Computed values

crystal; functional; shortest Cl-Al distance (adsorbate Cl, surface Al) [angstrom]; longest aluminum-chlorine bond length in the adsorbate [angstrom]
Al/Ni-terminated NiAl(110) with adsorbed AlCl4; rev-vdW-DF2; 2.52; 2.22